Y2CF2 [P-3m1] by PBEsol+SOC → calculated band gap 1.1 eV
Ni<sub>2</sub>AuIn<sub>2</sub> [P3m1, No. 156] by DFT-r2SCAN → density 10.72 g/cc, average nearest-neighbor distance 2.573 angstrom, unit-cell parameter a 4.303 angstrom, cell parameter along the c axis 5.253 angstrom, average Au-site bond length (11 nearest neighbors) 2.834 angstrom
Fe<sub>2</sub>NiPd [P4/nmm, No. 129] by PBEsol+DMFT → largest long-lived d-shell local moment in the paramagnetic state 2.524 μ_B, largest unscreened (instantaneous) d-shell local moment 2.756 μ_B
Mg<sub>2</sub>GaAl<sub>2</sub> [P2/m, No. 10] by DFT-HSE06 → ΔH<sub>f</sub> 0.0 eV/atom
Mn2Fe3Pt3 [R-3m] by PET-OMat-S (machine-learned potential) (remark: not the ground state) → cell volume per atom 14 A^3/atom
Ti2NbVSi4 [Pmmm], -4.5% biaxial strain in the (010) plane, other dimensions held by DFT-HSE06 → calculated band gap 0.0 eV
BaZnCu<sub>2</sub>P<sub>2</sub> [P-3m1, No. 164] by DFT-PBEsol → N(E) within ~0.2 eV of E<sub>F</sub> 0.119 states/eV per atom
Hf<sub>3</sub>GaN<sub>2</sub> [Immm, No. 71] by DFT-PBEsol → ΔH<sub>f</sub> -1.2 eV/atom